r²SCAN+D4 run on ScIrTe4 in P2/m finished: magnetization M = 0.00 μ_B/atom
r²SCAN run on ScZr2Al in P4/mmm finished: calculated VBM–CBM gap = 0.00 eV
HSE06 run on tetraarsenic trisulfide in P21/m finished: calculated minimum direct band gap = 2.98 eV
r²SCAN+rVV10 run on AgIn5Te4Se4 in P-42m finished: volume per atom = 31.6 A^3/atom
r²SCAN run on ScCu2P2 in I4/mmm finished: density = 5.43 g/cm3, E_coh = 4.30 eV/atom, total density of states (TDOS) at E_F = 0.35 per eV per atom
r²SCAN run on Sc4Ge2AsSe(01-18) surface in R-3m finished: E_vac − E_F = 4.44 eV
r²SCAN+rVV10 run on TlBaBiTeO6(100) surface in F-43m finished: γ_surf = 0.92 J/m2
r²SCAN+rVV10 run on Lu2SeS2 in Pbcn finished: density = 6.97 g/cm3, energy relative to competing phases = 61 meV/atom, E_coh = 5.80 eV/atom
r²SCAN run on epsilon-iron monosilicide(100) surface (remark: on the second side of (100), C next to Fe, H to Fe and Si) finished: energy of dissociatively adsorbed CH4 with adjacent fragments, using the r²SCAN functional = 0.65 eV
r²SCAN+D4 run on YAgThTe4 in P21/m finished: magnetization M = 0.00 μ_B/atom
r²SCAN run on BaRh2P4 in I4/mmm finished: enthalpy of formation = -0.88 eV/atom
r²SCAN run on KAg3Zn2Cl8 in Pmn21 finished: volume per atom = 26.3 A^3/atom
r²SCAN+rVV10 run on 2H-niobium ditelluride, NM calculation finished: enthalpy of formation = -0.53 eV/atom
r²SCAN+rVV10 run on MgZnTe2 in I-42d finished: density = 4.66 g/cm3, energy relative to competing phases = 16 meV/atom, E_coh = 2.89 eV/atom
r²SCAN run on CoRhGe2 in P21 finished: density = 9.45 g/cm3, energy relative to competing phases = 98 meV/atom, E_coh = 4.71 eV/atom
r²SCAN+rVV10 run on Rb3(SH)2(SeH) in P21/c finished: shear modulus G = 6 GPa, Young's modulus of elasticity = 15 GPa
r²SCAN+rVV10 run on RaO2 in I4/mmm finished: calculated VBM–CBM gap = 2.93 eV
r²SCAN run on Tm3Bi13O24(1-10) surface in P1 finished: γ_surf = 0.56 J/m2
RPBE run on Ag2HgGeTe3Se(010) surface in Cm (remark: relaxed again to an a axis 7% longer than its try's) finished: ΔE_C (RPBE) = 4.44 eV
r²SCAN run on FeC3 in Immm finished: calculated VBM–CBM gap = 0.00 eV
r²SCANh run on PbY8Ta3O21 in C2 finished: calculated band-gap energy (incl. SOC) = 1.81 eV, density = 6.78 g/cm3, energy relative to competing phases = 17 meV/atom
r²SCAN run on Zr6Zn7Al13 in Cmmm finished: enthalpy of formation = -0.45 eV/atom
r²SCAN run on V2CH2 in P-3m1 finished: weighted surface energy of the Wulff shape = 1.37 J/m2, surface area fraction of the dominant form on the equilibrium crystal shape = 67 %, flatness of the Wulff polyhedron = 1.56, crystal elongation from the Wulff construction = 1, sphericity (Wulff construction) = 0.82, energy of formation of a 5 nm nanocrystal = -0.354 eV/atom
r²SCAN, against HSE06's band edges run on Mg3B2N4 in C222, Li_{Mg} center finished: E_A − E_V = 1.52 eV, deepest defect level measured from the nearest band edge = 1.52 eV
r²SCAN run on CeYSb2 in R-3m finished: volume per atom = 32.0 A^3/atom
r²SCANh run on Zn4Be12PoSe15 in R3m finished: enthalpy of formation = -0.87 eV/atom
r²SCAN run on KLaCuH5 in Ama2 finished: magnetization M = 0.00 μ_B/atom
HSE06 run on ThCr2Si2-type BaZn2P2 finished: calculated VBM–CBM gap = 0.53 eV
HSE06 run on Ba2BiAlO6 in P63mc finished: calculated minimum direct band gap = 1.91 eV, calculated band-gap energy (incl. SOC) = 1.95 eV
r²SCAN run on Ca2HfTiO6 in P21/c, Va_{O}⁰ center finished: change in net spin moment caused by a single vacancy = 0.00 μB
r²SCAN+rVV10 run on IrSbS in Pmn21 finished: shear modulus G = 85 GPa, Young's modulus of elasticity = 214 GPa
r²SCAN+rVV10 run on KSiF5 in Cm finished: density = 2.19 g/cm3, energy relative to competing phases = 43 meV/atom, E_coh = 4.85 eV/atom